compound & symmetry & case & method & result & expt. \\
\hline
LaB & Cmcm & spin-orbit: if heavy & isotropic Eliashberg theory in r2SCAN & superconducting critical temperature Tc from the isotropic Eliashberg equations 1.8 K & - \\
cuprite copper(I) oxide & - & temperature: 300, grain: 50 & r2SCAN+U & κph ∥ c (300 K, BTE, r2SCAN with Hubbard U) 2.96 W/(m K); normalised phonon thermal conductivity κph/κph,bulk at grain size d = 50 nm and T = 300 K (r2SCAN+U) 87 % & thermal conductivity 5.58 W/(m K) (cuprite, 299 K) \\